| Compound | Case | Functional | Remark | ¹⁷O C_Q [MHz] |
|---|---|---|---|---|
| low-density non-crystalline InGaZnO4 (mass density 5.24 g/cm³) | O atom (bonded to 1 In and 2 Zn at 1.86 to 2.11 Å), defect-free, quenched sample 3 | HSE06 on r2SCAN geometries | such values missed their lab check; a learned potential made the glass | 3.79 |